* Mn3FeB4 (space group Pm, #6): r2SCAN formation energy from the elements -0.42 eV/atom
* Ni5Ir (space group P-62m, #189): r2SCAN formation energy from the elements 0.02 eV/atom
* Na3TiV2O6 (space group C2/m, #12): r2SCAN+U formation energy from the elements -2.50 eV/atom
* CeBiNpN2 (space group I4mm, #107): r2SCAN formation energy from the elements -1.41 eV/atom
* Mo2P4O15 (space group P2_1, #4): r2SCAN+U formation energy from the elements -2.28 eV/atom
* V3Rh2Pt (space group Imma, #74): r2SCAN formation energy from the elements -0.49 eV/atom
* Tb2GeTaN5 (space group Cmc21): r2SCAN formation energy from the elements -1.32 eV/atom
* Ba3YHf2O9 (space group P-3m1, #164): r2SCAN formation energy from the elements -3.42 eV/atom